DFT results

| formula | system | functional | remark | segregation energy from its most stable site in bulk MoSi2 (negative if bound) (mean per solute atom) [eV] |
|---|---|---|---|---|
| O at the asymmetric 60° grain boundary (-9 3 4)/(-5 -1 20) in C11b MoSi2 | lowest-energy structure located, 3.32 solutes per nm² | DFT-r2SCAN | not checked against measurements; the solute changed the boundary's structure; a lower structure may exist | -3.57 |